Relaxed structures from a DFT study of Fe on Sn's site in Zn2SnO4 (P4122)

They can include metastable forms and reference structures, such as a clean host or a free molecule. Learned potentials proposed many of the starting structures, and made any amorphous part.

A periodic cell (FeO64Sn15Zn32, charge -4, net moment 4 μB), relaxed in DD-RSH-CAM with forces of up to 0.20 eV/Å left:
112
Lattice="6.133 6.133 -8.6148 6.133 -6.133 -8.6148 -6.133 6.133 -8.6148" pbc="T T T"
Zn 4.744 6.138 -23.702
O 4.541 3.212 -21.647
O 4.55 6.046 -21.596
Zn 6.131 4.74 -21.54
O 7.723 3.2 -21.434
Zn 4.581 7.682 -20.467
O 2.939 4.564 -19.489
O 2.897 1.587 -19.379
O 6.224 1.581 -19.362
Sn 7.577 3.067 -19.381
O 6.223 4.562 -19.445
O 9.063 1.594 -19.285
O 2.931 7.72 -19.285
Zn 4.585 4.549 -18.283
O 7.708 0.103 -17.292
Zn 6.024 1.389 -17.265
O 7.738 2.945 -17.341
O 1.518 2.973 -17.336
O 1.572 6.224 -17.283
O 1.586 9.048 -17.338
O 4.595 0.023 -17.162
O 10.691 0.104 -17.173
Zn 0.108 1.392 -17.201
Fe 3.065 1.429 -17.233
Sn 9.199 1.459 -17.232
O 4.56 6.224 -17.182
Sn 3.066 7.574 -17.233
O 4.611 2.971 -17.13
Zn 1.546 4.55 -16.182
Zn 7.658 4.574 -16.148
O 9.335 1.594 -15.18
O 3.201 7.719 -15.18
Zn 4.66 0.026 -15.146
O -0.092 1.581 -15.103
O 3.235 1.585 -15.085
O 6.054 1.578 -15.125
Sn 4.647 3.037 -15.117
Sn -1.445 3.067 -15.084
Zn -1.397 6.135 -15.076
Zn 4.737 6.117 -15.081
O -0.089 7.713 -15.128
Sn -1.452 9.204 -15.078
O 9.327 -1.586 -14.976
O 6.033 4.546 -15.015
O -0.092 4.563 -15.019
O 3.192 4.563 -14.976
O -0.092 10.686 -15.018
Zn 1.597 1.55 -14.032
Zn 7.664 1.55 -14.016
Zn 1.551 7.682 -13.999
O 4.532 -2.94 -13.024
O 4.56 -0.102 -12.962
O -1.592 3.201 -13.031
O 4.553 3.219 -13.024
O -1.577 6.043 -12.983
O 4.55 6.056 -12.975
Sn 3.069 -1.448 -12.922
Zn 6.137 -1.397 -12.926
Sn 9.188 -1.45 -12.916
O 1.575 -0.09 -12.867
O 7.715 -0.076 -12.875
Zn 0.001 4.741 -12.924
Sn 3.076 4.683 -12.934
Zn 6.127 4.735 -12.925
O 1.582 6.046 -12.869
O 7.712 -2.915 -12.826
O 1.591 3.211 -12.819
O 7.732 3.194 -12.826
Zn 4.588 1.554 -11.876
Zn -1.598 7.684 -11.818
O 2.932 -1.591 -10.87
O -3.186 4.514 -10.887
O 2.938 4.547 -10.874
O 6.231 -1.586 -10.836
Zn 1.395 0.001 -10.774
Zn 7.528 -0.016 -10.77
Sn 1.451 3.071 -10.772
Sn 7.581 3.07 -10.776
O 0.091 4.553 -10.833
O 6.227 4.555 -10.838
Zn 1.389 6.138 -10.763
O 6.211 -4.556 -10.726
Sn 7.617 -3.095 -10.733
O 0.089 1.58 -10.722
O 2.932 1.594 -10.67
O 6.221 1.575 -10.727
Zn 4.607 -1.559 -9.703
Zn -1.549 4.614 -9.67
Zn 4.609 4.612 -9.697
O 1.575 0.09 -8.668
O 1.589 2.938 -8.718
O -4.593 6.159 -8.687
O 4.557 0.09 -8.567
Zn -0.003 1.399 -8.615
Zn 6.135 1.4 -8.62
Sn 3.066 1.452 -8.617
O 4.527 -3.187 -8.509
O -1.587 2.913 -8.513
O 4.543 2.938 -8.517
Zn -4.585 4.614 -7.565
Zn 1.523 4.612 -7.538
O 3.2 1.594 -6.565
O -0.09 1.574 -6.509
Sn -1.449 3.069 -6.459
O 3.199 -1.591 -6.364
O -0.095 4.554 -6.396
O -2.948 4.513 -6.348
Zn 1.543 1.554 -5.36
Sn 3.062 -1.448 -4.312
O 1.572 -0.102 -4.273
Zn -1.532 1.55 -3.22
Zn 1.472 0.026 -2.09

A periodic cell (FeO64Sn15Zn32, net moment 2 μB), relaxed in DD-RSH-CAM with forces of up to 0.12 eV/Å left:
112
Lattice="6.133 6.133 -8.6148 6.133 -6.133 -8.6148 -6.133 6.133 -8.6148" pbc="T T T"
Zn 4.728 6.132 -23.695
O 4.545 3.196 -21.638
O 4.553 6.038 -21.59
Zn 6.138 4.741 -21.542
O 7.733 3.204 -21.433
Zn 4.579 7.679 -20.465
O 2.936 4.54 -19.487
Sn 7.592 3.066 -19.381
O 6.227 4.551 -19.429
O 6.235 1.577 -19.333
O 9.075 1.594 -19.281
O 2.923 7.729 -19.282
O 2.972 1.58 -19.15
Zn 4.574 4.563 -18.307
O 7.695 0.098 -17.281
O 1.723 0.188 -17.253
Zn 6.078 1.402 -17.258
O 1.69 2.87 -17.3
O 7.723 2.934 -17.336
O 1.581 6.224 -17.276
O 1.6 9.084 -17.336
O 10.702 0.098 -17.183
O 4.407 0.19 -17.214
Zn 0.054 1.401 -17.206
Fe 3.066 1.489 -17.232
Sn 9.198 1.451 -17.233
O 4.443 2.872 -17.164
O 4.551 6.223 -17.189
Zn 0.001 7.527 -17.227
Sn 3.067 7.59 -17.231
Zn 1.558 4.564 -16.158
Zn 7.674 4.585 -16.161
O 3.16 1.581 -15.315
O 6.009 1.567 -15.155
O 9.323 1.593 -15.185
O 3.208 7.729 -15.181
Zn 4.671 0.008 -15.115
O -0.103 1.577 -15.131
Sn 4.641 3.048 -15.12
Sn -1.46 3.066 -15.082
O 6.017 4.531 -15.06
Zn -1.398 6.137 -15.076
Zn 4.735 6.126 -15.083
O -0.086 7.711 -15.125
Sn -1.441 9.2 -15.079
O 3.212 -1.591 -14.969
O 9.338 -1.596 -14.972
O 3.194 4.54 -14.979
O -0.095 4.551 -15.036
O -0.08 10.695 -15.046
Zn 1.555 1.543 -14.051
Zn 7.65 1.537 -14.019
Zn 1.553 7.679 -13.999
O 4.518 3.177 -13.058
O 4.556 -2.934 -13.022
O 4.552 -0.086 -12.978
O -1.602 3.203 -13.032
O -1.587 6.047 -12.96
O 4.56 6.031 -12.971
Sn 3.074 -1.451 -12.921
Sn 9.199 -1.459 -12.921
Zn 6.13 -1.403 -12.918
O 1.586 -0.086 -12.89
O 7.705 -0.103 -12.879
Zn -0.006 4.74 -12.924
Sn 3.067 4.674 -12.931
Zn 6.134 4.73 -12.932
O 1.58 6.037 -12.874
O 7.747 -2.956 -12.792
O 1.587 3.197 -12.826
O 7.708 3.199 -12.829
Zn 4.578 1.546 -11.848
Zn -1.557 7.675 -11.799
O 2.935 -1.59 -10.876
O -3.213 4.541 -10.882
O 2.927 4.537 -10.879
O 6.249 -1.602 -10.79
Zn 1.397 0.004 -10.774
Zn 7.53 -0.007 -10.766
Sn 1.439 3.067 -10.771
Sn 7.576 3.067 -10.773
O 0.079 4.562 -10.805
O 6.237 4.571 -10.802
Zn 1.404 6.132 -10.77
O 6.255 -4.566 -10.695
Sn 7.624 -3.087 -10.73
O 0.085 1.578 -10.725
O 2.925 1.596 -10.666
O 6.221 1.577 -10.721
Zn 4.592 -1.549 -9.689
Zn -1.588 4.628 -9.696
Zn 4.587 4.59 -9.693
O 1.578 0.094 -8.666
O 1.591 2.934 -8.721
O 4.554 0.093 -8.569
Zn -0.002 1.395 -8.623
Sn 3.067 1.455 -8.617
O 4.542 -3.2 -8.513
O 4.541 2.935 -8.515
O -1.601 2.952 -8.515
Zn -4.547 4.628 -7.541
Zn 1.545 4.589 -7.542
O 3.207 1.595 -6.567
O -0.089 1.577 -6.515
Sn -1.444 3.067 -6.463
O 3.196 -1.591 -6.36
O -0.106 4.571 -6.434
Zn 1.554 1.545 -5.387
Sn 3.058 -1.451 -4.315
O 1.58 -0.087 -4.257
Zn -1.517 1.537 -3.216
Zn 1.46 0.008 -2.119

A periodic cell (FeO64Sn15Zn32, net moment 4 μB), relaxed in DD-RSH-CAM with forces of up to 0.14 eV/Å left:
112
Lattice="6.133 6.133 -8.6148 6.133 -6.133 -8.6148 -6.133 6.133 -8.6148" pbc="T T T"
Zn 4.74 6.13 -23.697
O 4.537 3.203 -21.642
O 4.553 6.039 -21.595
Zn 6.131 4.736 -21.545
O 7.728 3.197 -21.442
Zn 4.584 7.67 -20.473
O 2.937 4.553 -19.494
Sn 7.593 3.069 -19.401
O 6.228 4.549 -19.436
O 6.213 1.586 -19.295
O 9.062 1.592 -19.281
O 2.934 7.723 -19.283
O 2.935 1.61 -19.242
Zn 4.582 4.555 -18.3
O 1.672 0.114 -17.26
O 7.669 0.135 -17.268
O 1.587 2.945 -17.324
O 7.753 2.965 -17.341
O 1.57 6.223 -17.281
O 1.6 9.065 -17.341
O 10.693 0.089 -17.185
Zn 0.052 1.389 -17.216
Sn 9.217 1.45 -17.236
Fe 2.994 1.542 -17.226
Zn 6.196 1.608 -17.197
O 4.548 6.21 -17.182
Sn 3.058 7.567 -17.233
O 4.555 2.887 -17.137
Zn 1.534 4.577 -16.166
O 3.219 1.568 -15.223
O 6.027 1.574 -15.151
O 9.333 1.596 -15.189
O 3.205 7.73 -15.184
O -0.091 1.579 -15.124
Sn -1.449 3.067 -15.083
Sn 4.639 3.061 -15.093
Zn -1.399 6.139 -15.073
Zn 4.736 6.13 -15.077
O -0.093 7.714 -15.128
Sn -1.452 9.201 -15.075
O 3.215 -1.583 -14.976
O 6.021 -1.555 -15.041
O 9.33 -1.595 -14.979
Zn 4.697 0.036 -15.015
O 3.185 4.545 -14.97
O 6.025 4.539 -15.034
O -0.098 4.559 -15.025
O -0.087 10.686 -15.035
Zn 1.578 1.539 -14.035
Zn 7.677 1.543 -14.008
Zn 1.546 7.675 -14.008
O 4.541 -2.934 -13.032
O 4.554 -0.093 -12.953
O -1.599 3.199 -13.033
O 4.53 3.2 -13.035
O -1.586 6.042 -12.961
O 4.551 6.043 -12.971
Sn 3.069 -1.456 -12.923
Sn 9.196 -1.453 -12.928
Zn 6.138 -1.411 -12.918
O 1.585 -0.096 -12.882
O 7.71 -0.092 -12.885
Zn -0.002 4.739 -12.935
Sn 3.062 4.686 -12.919
Zn 6.131 4.741 -12.916
O 1.575 6.046 -12.865
O 7.724 -2.93 -12.819
O 1.598 3.2 -12.826
O 7.718 3.196 -12.83
Zn 4.582 1.555 -11.842
Zn -1.585 7.682 -11.81
O 2.935 -1.596 -10.879
O -3.204 4.51 -10.896
O 2.929 4.545 -10.871
Sn 7.606 -3.072 -10.755
O 6.231 -1.589 -10.821
Zn 1.393 -0.001 -10.775
Zn 7.528 -0.009 -10.773
Sn 1.461 3.062 -10.78
Sn 7.575 3.055 -10.779
O 0.093 4.545 -10.826
O 6.24 4.561 -10.814
Zn 1.381 6.137 -10.756
O 6.237 -4.559 -10.706
O 0.091 1.584 -10.726
O 2.929 1.591 -10.664
O 6.22 1.574 -10.723
Zn -1.56 4.429 -9.796
Zn 4.597 -1.547 -9.693
Zn 4.6 4.584 -9.697
O 1.577 0.1 -8.667
O 1.593 2.94 -8.728
O 4.547 0.094 -8.568
Zn -0.004 1.387 -8.618
Zn 6.13 1.398 -8.617
Sn 3.065 1.457 -8.614
O -1.704 6.1 -8.63
O 4.542 -3.201 -8.514
O -1.59 2.902 -8.519
O 4.542 2.931 -8.511
Zn -4.577 4.617 -7.559
Zn 1.542 -1.523 -7.527
Zn 1.535 4.602 -7.543
O 3.201 1.594 -6.567
O -0.092 1.582 -6.511
Sn -1.448 3.072 -6.467
O 3.199 -1.591 -6.364
Zn 1.548 1.548 -5.376
Sn 3.058 -1.452 -4.323
O 1.578 -0.091 -4.255
Zn -1.524 1.545 -3.222
Zn 1.467 0.013 -2.102

A periodic cell (FeO64Sn15Zn32, charge +4, net moment 10 μB), relaxed in HSE06 with forces of up to 0.14 eV/Å left:
112
Lattice="6.133 6.133 -8.6148 6.133 -6.133 -8.6148 -6.133 6.133 -8.6148" pbc="T T T"
Zn 4.747 6.134 -23.699
O 6.063 4.559 -23.629
O 4.563 3.162 -21.614
Zn 6.136 4.739 -21.552
O 4.53 6.047 -21.588
O 7.724 3.195 -21.451
Sn 3.108 4.624 -21.527
Zn 4.565 7.665 -20.462
O 2.91 4.573 -19.482
Sn 7.559 3.057 -19.39
O 6.219 4.574 -19.449
O 6.201 1.537 -19.298
O 9.031 1.554 -19.306
O 2.901 7.689 -19.306
O 2.903 1.544 -19.236
Zn 4.604 4.591 -18.304
O 4.524 0.08 -17.331
O 7.69 0.085 -17.25
O 1.575 2.926 -17.304
O 7.726 2.932 -17.325
O 1.604 9.058 -17.328
O 1.63 0.078 -17.153
O 10.716 0.1 -17.181
Sn 9.209 1.441 -17.233
Zn 6.151 1.479 -17.205
Fe 3.073 1.62 -17.243
O 4.567 2.933 -17.162
O 1.567 6.198 -17.249
O 4.587 6.228 -17.185
Zn -0.001 7.528 -17.221
Sn 3.063 7.561 -17.231
Zn 7.68 4.495 -16.087
Zn 1.55 4.559 -16.137
Zn 1.56 10.619 -16.095
O 3.245 1.528 -15.246
O -0.057 1.569 -15.164
O 9.345 1.595 -15.175
O 3.217 7.737 -15.179
O 6.048 1.569 -15.148
Sn -1.433 3.063 -15.084
Sn 4.673 3.066 -15.109
Zn -1.396 6.139 -15.07
Zn 4.75 6.135 -15.083
O -0.081 7.707 -15.148
Sn -1.438 9.204 -15.072
O 3.237 -1.566 -14.989
O 9.328 -1.595 -14.962
O 6.046 -1.522 -14.996
O 3.192 4.532 -14.97
O -0.061 4.575 -14.973
O 6.046 4.555 -15.021
Zn 4.72 0.059 -14.948
Zn 1.588 1.542 -14.068
Zn 7.686 1.657 -14.078
Zn 1.547 7.762 -14.073
O 4.558 -2.945 -13.013
O -1.573 3.199 -13.009
O 4.564 3.163 -13.023
O -1.556 6.035 -12.966
O 4.527 6.048 -12.977
Sn 3.061 -1.457 -12.916
Zn 6.079 -1.517 -12.869
O 1.584 -0.07 -12.91
O 4.585 -0.112 -12.927
O 7.683 -0.04 -12.922
Zn -0.052 4.648 -12.908
Sn 3.104 4.624 -12.921
Zn 6.136 4.741 -12.937
O 1.546 6.075 -12.915
O 7.699 -2.903 -12.82
O 1.584 3.206 -12.846
O 7.717 3.21 -12.838
Zn 4.601 1.532 -11.832
Zn -1.569 7.643 -11.812
Zn 4.576 7.661 -11.828
O 2.9 -1.569 -10.851
Zn 1.374 0.022 -10.879
O -3.228 4.566 -10.872
O 0.08 4.556 -10.85
O 2.913 4.561 -10.871
O 6.213 -1.576 -10.817
Sn 1.443 3.057 -10.784
Sn 7.564 3.071 -10.775
O 6.246 4.611 -10.813
O 6.215 -4.569 -10.712
Sn 7.584 -3.076 -10.734
Zn 7.502 -0.033 -10.659
O 0.073 1.568 -10.714
O 2.908 1.559 -10.672
O 6.22 1.558 -10.71
Zn 1.381 6.099 -10.658
Zn -1.571 4.496 -9.783
Zn 4.565 -1.542 -9.698
Zn 4.613 4.625 -9.694
Zn -0.052 1.483 -8.652
O 1.568 2.918 -8.715
Zn 6.118 -4.667 -8.639
O 1.547 0.052 -8.628
O 4.521 0.086 -8.571
Sn 3.1 1.512 -8.623
O 4.544 -3.185 -8.53
O -1.573 2.933 -8.545
O 4.567 2.965 -8.534
Zn 1.554 4.591 -7.515
O -0.055 1.583 -6.567
O 3.202 1.599 -6.576
Sn -1.435 3.08 -6.471
O 3.213 -1.594 -6.373
Zn 1.563 1.572 -5.411
Sn 3.059 -1.44 -4.327
O 1.572 -0.06 -4.302
Zn 1.423 0.057 -2.268

A periodic cell (FeO64Sn15Zn32, charge +3, net moment 3 μB), relaxed in HSE06 with forces of up to 0.12 eV/Å left:
112
Lattice="6.133 6.133 -8.6148 6.133 -6.133 -8.6148 -6.133 6.133 -8.6148" pbc="T T T"
Zn 4.718 6.141 -23.707
O 6.039 4.563 -23.604
O 4.538 3.202 -21.626
O 4.56 6.077 -21.593
O 7.735 3.184 -21.451
Zn 6.102 4.711 -21.49
Zn 4.555 7.691 -20.443
O 2.94 4.552 -19.481
Sn 7.58 3.058 -19.388
O 6.217 4.553 -19.42
O 2.913 1.539 -19.34
O 6.21 1.566 -19.334
O 9.07 1.577 -19.294
O 2.911 7.746 -19.276
Zn 4.588 4.621 -18.334
Fe 3.26 1.598 -17.483
O 1.61 2.868 -17.365
O 7.712 0.069 -17.289
Zn 6.136 1.35 -17.269
O 7.711 2.931 -17.327
O 1.568 6.213 -17.278
O 1.582 9.056 -17.291
O 4.489 0.143 -17.175
O 10.754 0.133 -17.186
Sn 9.19 1.441 -17.234
O 4.586 6.201 -17.165
Zn 0.071 7.604 -17.194
Sn 3.095 7.557 -17.228
O 4.543 2.964 -17.114
O 1.838 0.234 -16.508
Zn 1.538 4.531 -16.197
Zn 1.558 10.432 -15.903
O 2.446 0.959 -15.597
Zn 4.804 -0.086 -15.159
O 9.293 1.621 -15.18
O 3.226 7.695 -15.167
O -0.149 1.611 -15.139
O 5.981 1.563 -15.142
Sn -1.496 3.109 -15.078
Sn 4.844 3.194 -15.129
O -0.094 4.578 -15.057
Zn 4.782 6.183 -15.059
O -0.054 7.723 -15.139
Sn -1.447 9.209 -15.061
O 9.341 -1.582 -14.99
O 3.196 4.414 -15.013
O 6.152 4.652 -15.037
Zn -1.346 6.173 -14.974
Zn 7.674 1.556 -13.993
Zn 1.584 7.652 -13.979
Zn 1.188 1.501 -13.763
O 4.534 -0.049 -13.061
O 4.558 3.161 -13.089
O 4.581 -2.944 -13.003
O -1.603 3.213 -13.011
Sn 3.069 4.644 -12.955
O 4.565 6.024 -12.996
O -1.562 6.056 -12.96
Sn 3.083 -1.46 -12.913
Zn 6.135 -1.377 -12.938
Sn 9.196 -1.419 -12.928
O 7.694 -0.058 -12.867
Sn -3.064 4.693 -12.92
Zn -0.003 4.727 -12.906
Zn 6.147 4.764 -12.905
O 1.585 6.015 -12.896
O 7.735 -2.927 -12.84
O 1.552 -0.121 -12.835
O 1.555 3.175 -12.831
O 7.694 3.221 -12.818
Zn 4.574 1.539 -11.875
Zn -1.525 7.691 -11.867
Zn 4.575 7.662 -11.853
O 2.942 -1.59 -10.868
O 2.949 4.529 -10.891
Sn 7.591 -3.051 -10.788
O 6.216 -1.564 -10.843
Zn 1.397 -0.006 -10.756
Zn 7.518 0.017 -10.766
Sn 1.431 3.083 -10.764
Sn 7.574 3.096 -10.754
O -3.238 4.61 -10.839
O 0.069 4.573 -10.808
O 6.254 4.631 -10.771
Zn 1.41 6.129 -10.796
O 6.235 -4.58 -10.696
O 0.08 1.573 -10.729
O 2.948 1.606 -10.682
O 6.18 1.59 -10.67
Zn 4.59 -1.62 -9.78
Zn -1.556 4.607 -9.671
Zn 4.584 4.627 -9.694
O 1.643 0.101 -8.686
O 1.584 2.955 -8.708
Zn 6.083 -4.53 -8.64
O 4.619 0.074 -8.632
Zn 0.013 1.393 -8.632
Sn 3.063 1.527 -8.64
O 4.518 -3.16 -8.533
O -1.589 2.936 -8.517
O 4.575 2.938 -8.522
Zn 1.618 -1.528 -7.59
Zn 1.569 4.593 -7.542
O 3.258 1.549 -6.588
O -0.027 1.575 -6.537
O 3.218 -1.524 -6.381
Sn -1.404 3.037 -6.449
O -0.047 4.541 -6.42
O -2.889 4.494 -6.346
Zn 1.587 1.579 -5.416
O 1.587 -0.064 -4.327
Zn 1.413 0.073 -2.341

A periodic cell (FeO64Sn15Zn32, charge +2, net moment 4 μB), relaxed in HSE06 with forces of up to 0.14 eV/Å left:
112
Lattice="6.133 6.133 -8.6148 6.133 -6.133 -8.6148 -6.133 6.133 -8.6148" pbc="T T T"
Zn 4.778 6.139 -23.722
O 4.541 3.199 -21.63
O 4.574 6.061 -21.624
Zn 6.141 4.758 -21.535
O 7.726 3.191 -21.442
Zn 4.59 7.661 -20.485
O 2.947 4.555 -19.492
O 6.224 4.563 -19.454
Sn 7.576 3.06 -19.392
O 6.17 1.574 -19.264
O 9.063 1.58 -19.287
O 2.947 7.732 -19.296
O 2.898 1.578 -19.211
Zn 4.609 4.615 -18.345
O 7.656 0.117 -17.266
O 1.54 2.949 -17.317
O 7.745 2.962 -17.326
O 1.569 6.184 -17.301
O 1.6 9.015 -17.338
O 10.753 0.118 -17.202
Sn 9.204 1.437 -17.235
Zn 6.225 1.599 -17.185
Fe 3.071 1.823 -17.234
O 4.604 2.949 -17.151
O 4.574 6.184 -17.168
Sn 3.072 7.521 -17.235
Zn 1.534 4.616 -16.124
Zn 1.58 10.34 -15.932
O 3.247 1.579 -15.258
O -0.026 1.574 -15.206
O 6.03 1.561 -15.171
O 9.346 1.581 -15.182
O 3.197 7.733 -15.174
O 5.99 -1.496 -15.086
Sn -1.432 3.06 -15.077
Sn 4.681 3.094 -15.061
Zn -1.378 6.146 -15.078
Zn 4.767 6.141 -15.065
O -0.058 7.724 -15.13
Sn -1.456 9.191 -15.077
O 9.339 -1.576 -15.004
O -0.081 4.563 -15.015
O 3.196 4.555 -14.978
O 6.066 4.558 -15.032
O -0.067 10.684 -15.032
O 3.22 -1.596 -14.928
Zn 4.701 0.079 -14.907
Zn 1.592 1.549 -14.029
Zn 7.695 1.549 -14.013
Zn 1.555 7.66 -13.983
O 4.581 -2.932 -12.998
O -1.582 3.192 -13.027
O 4.559 3.211 -13.006
O -1.585 6.059 -12.965
O 4.573 6.061 -12.965
Sn 3.082 -1.456 -12.874
Zn 6.142 -1.397 -12.924
Sn 9.207 -1.429 -12.946
O 1.596 -0.074 -12.889
O 4.563 -0.071 -12.916
O 7.703 -0.072 -12.89
O 7.696 3.201 -12.856
Sn 3.07 4.703 -12.909
Zn 6.134 4.735 -12.931
Zn 0.004 4.757 -12.933
O 7.718 -2.921 -12.847
O 1.603 3.199 -12.84
O 1.57 6.061 -12.845
Zn 4.577 1.577 -11.817
Zn -1.581 7.682 -11.825
Zn 4.581 7.682 -11.841
O -3.209 4.537 -10.926
O 2.939 4.558 -10.851
Sn 7.595 -3.04 -10.792
O 2.928 -1.591 -10.842
O 6.212 -1.576 -10.823
Zn 1.389 0.013 -10.776
Zn 7.509 0.008 -10.789
Sn 1.465 3.062 -10.78
Sn 7.575 3.069 -10.788
O 0.077 4.552 -10.822
O 6.288 4.637 -10.769
O 6.247 -4.572 -10.683
O 0.07 1.591 -10.724
O 2.934 1.583 -10.675
O 6.213 1.59 -10.721
Zn 1.366 6.139 -10.747
Zn -1.569 4.208 -9.921
Zn 4.581 -1.515 -9.695
Zn 4.609 4.595 -9.692
Zn 6.051 -4.534 -8.67
O 1.582 0.092 -8.675
O 1.587 2.945 -8.715
O -2.405 5.894 -8.692
O 4.563 0.09 -8.564
Zn 0.012 1.379 -8.618
Zn 6.131 1.38 -8.621
Sn 3.075 1.46 -8.616
O 4.531 -3.172 -8.529
O -1.589 2.881 -8.516
O 4.559 2.947 -8.526
O -3.708 5.895 -8.548
Zn 1.563 -1.514 -7.545
Zn 1.536 4.593 -7.548
O 3.209 1.581 -6.56
O -0.07 1.59 -6.518
Sn -1.431 3.069 -6.451
O 3.216 -1.592 -6.396
Zn 1.565 1.577 -5.421
Sn 3.062 -1.455 -4.366
O 1.58 -0.071 -4.323
Zn 1.443 0.079 -2.332

A periodic cell (FeO64Sn15Zn32, charge +1, net moment 7 μB), relaxed in HSE06:
112
Lattice="6.133 6.133 -8.6148 6.133 -6.133 -8.6148 -6.133 6.133 -8.6148" pbc="T T T"
Zn 4.745 6.124 -23.699
O 4.529 3.185 -21.621
O 4.558 6.053 -21.594
Zn 6.127 4.747 -21.529
O 7.722 3.189 -21.444
Zn 4.58 7.673 -20.464
O 2.94 4.538 -19.475
Sn 7.568 3.053 -19.387
O 6.211 4.552 -19.44
O 6.18 1.553 -19.306
O 9.059 1.58 -19.291
O 2.929 7.734 -19.289
O 2.895 1.527 -19.227
Zn 4.59 4.581 -18.306
O 4.515 0.084 -17.334
O 7.684 0.085 -17.281
O 1.574 2.923 -17.311
O 7.721 2.93 -17.326
O 1.567 6.208 -17.287
O 1.593 9.069 -17.32
O 10.712 0.084 -17.184
Sn 9.199 1.434 -17.232
Zn 6.155 1.465 -17.206
Fe 3.067 1.617 -17.234
O 4.56 2.922 -17.155
O 4.565 6.207 -17.178
Sn 3.067 7.563 -17.232
O 1.619 0.085 -17.124
Zn 1.543 4.581 -16.159
Zn 1.55 10.609 -16.08
O 3.235 1.528 -15.239
O -0.049 1.553 -15.158
O 9.338 1.579 -15.174
O 3.203 7.733 -15.175
O 6.012 -1.513 -15.062
O 6.045 1.567 -15.139
Sn -1.437 3.053 -15.078
Sn 4.675 3.075 -15.101
Zn -1.388 6.127 -15.083
Zn 4.758 6.143 -15.075
O -0.076 7.702 -15.125
Sn -1.455 9.188 -15.065
O 3.217 -1.559 -14.983
O 9.325 -1.594 -14.982
Zn 4.712 0.061 -14.951
O 3.193 4.538 -14.989
O -0.079 4.552 -15.026
O 6.054 4.558 -15.043
O -0.081 10.683 -15.011
Zn 1.585 1.537 -14.021
Zn 7.688 1.547 -14
Zn 1.551 7.672 -14.001
O 4.555 -2.929 -13.019
O -1.59 3.188 -13.021
O 4.556 3.2 -13.031
O -1.579 6.052 -12.969
O 4.569 6.054 -12.978
Sn 3.066 -1.454 -12.903
Zn 6.134 -1.411 -12.907
Sn 9.196 -1.446 -12.923
O 1.579 -0.082 -12.881
O 4.56 -0.078 -12.932
O 7.696 -0.079 -12.872
Zn 0.004 4.746 -12.937
Sn 3.069 4.689 -12.926
Zn 6.131 4.721 -12.945
O 1.573 6.054 -12.87
O 7.708 -2.934 -12.819
O 1.602 3.186 -12.843
O 7.71 3.205 -12.831
Zn 4.577 7.68 -11.85
Zn 4.578 1.571 -11.832
Zn -1.587 7.67 -11.829
O 2.926 -1.601 -10.855
O 2.939 4.539 -10.867
O -3.216 4.575 -10.868
O 6.21 -1.574 -10.807
Zn 1.387 -0.005 -10.768
Zn 7.506 0.012 -10.775
Sn 1.455 3.053 -10.782
Sn 7.576 3.082 -10.766
O 0.08 4.549 -10.839
O 6.253 4.622 -10.786
Zn 1.385 6.124 -10.765
O 6.22 -4.565 -10.71
Sn 7.59 -3.056 -10.749
O 0.075 1.569 -10.725
O 2.933 1.579 -10.678
O 6.206 1.598 -10.713
Zn -1.551 4.479 -9.769
Zn 4.576 -1.544 -9.689
Zn 4.588 4.584 -9.688
O 1.572 0.077 -8.67
O 1.583 2.937 -8.717
Zn 6.111 -4.672 -8.642
O 4.558 0.078 -8.566
Zn 0.005 1.387 -8.624
Sn 3.064 1.447 -8.62
Zn 6.126 1.387 -8.611
O 4.544 -3.202 -8.525
O -1.593 2.936 -8.53
O 4.548 2.936 -8.517
Zn 1.555 -1.544 -7.546
Zn 1.543 4.586 -7.546
O 3.2 1.58 -6.561
O -0.074 1.596 -6.522
Sn -1.444 3.081 -6.469
O 3.205 -1.601 -6.381
Zn 1.556 1.571 -5.405
Sn 3.068 -1.455 -4.334
O 1.573 -0.079 -4.306
Zn 1.419 0.062 -2.29
